Calculated properties

CaLuB$_{6}$C$_{6}$ in R3m, no. 160 | PBE+D3 (remark: doubtful) | density of states within about 0.4 eV of the Fermi level 0.251 states/eV per atom